Computed values

hybrid DFT (HSE06) run on alpha-Al2O3 in R-3c, rhombohedral, complex of a C substitutional on O and a Mg substitutional on Al (C_O–Mg_Al), charge -1, spin 1, about C1 symmetry, nucleus: Al with 5 O at 1.85 to 2.00 Å and 1 C at 1.93 Å, 1.93 Å from the atom with the most spin finished: ²⁷Al quadrupolar coupling constant = -10.1 MHz, electric field gradient asymmetry parameter = 0.21, ∫(ρ↑ − ρ↓) dV over the atom's Voronoi cell = 0.051 electrons, local s-channel spin population (PAW-sphere projection) = 0.006 electrons, p-orbital spin population in the atom's PAW sphere = 0.015 electrons, d-projected spin magnetization within the atom's PAW sphere = 0.013 electrons
PBEsol on HSE06 geometries run on wurtzite AlN in P63mc, Li on Al's site next to a vacancy of N, charge 0, spin 1/2, about Cs symmetry, nucleus: Al with 4 N at 1.86 to 1.91 Å, 3.0 Å from the atom with the most spin, mean of 2 alike finished: ²⁷Al quadrupolar coupling constant = -3.23 MHz, ∫(ρ↑ − ρ↓) dV over the atom's Voronoi cell = 0.005 electrons